DFT results

Compound	System	Functional	Remark	Result
Si dangling bond (backed by three C) with added SH near the interface of SiO2 on the polar faces of 4H-SiC (model 3)	4H-SiC(0001) Si-face/SiO2, interface no. 1, 0.7 Å on the semiconductor side	HISS	one site in one model; the site was built around H, so may be tight; a lower structure may be missing; its depth differs with its charge; not checked against measurements	E_bind (>0 = bound) relative to free SH•, charge 0 before and after 3.41 eV; binding energy (positive if bound) relative to a free SH radical (Fermi level at the VBM of 4H-SiC) 1.58 eV; binding energy (positive if bound) relative to a free SH radical (Fermi level at mid-gap of 4H-SiC) 3.41 eV; binding energy (positive if bound) relative to a free SH radical (Fermi level at the CBM of 4H-SiC) 3.05 eV
Si dangling bond (backed by three Si) with added SH near the interface of SiO2 on Si0.75Ge0.25(001) strained to Si	at a depth of 0.8 Å in the Si0.75Ge0.25 from interface 2	HSE06 hybrid DFT	one site in one model; the site was built around H, so may be tight; a lower structure may be missing; its depth differs with its charge; not checked against measurements	E_bind (>0 = bound) relative to free SH•, charge 0 before and after 2.34 eV; E_b (positive = bound) vs. free SH radical, E_F = E_VBM of Si0.75Ge0.25 2.34 eV; binding energy (positive if bound) relative to a free SH radical, Fermi level at mid-gap of Si0.75Ge0.25 2.34 eV; SH binding energy (positive = bound), free-radical reference, Fermi level at the bottom of the Si0.75Ge0.25 conduction band 2.10 eV
N3≡Si• + SH near the polar-face Si3N4/GaN interface	GaN(000-1)/a-Si3N4, N face, interface 2, distance 1.0 Å into a-Si3N4	HISS	one site in one model; the site was built around H, so may be tight; a lower structure may be missing; the passivant also bonds to other atoms; a nearby site is lower; a lower state of another sort isn't counted; not checked against measurements	E_bind (>0 = bound) relative to free SH•, charge 0 before and after 2.81 eV; SH binding energy (positive = bound), free-radical reference, Fermi level at the bottom of the GaN conduction band 2.54 eV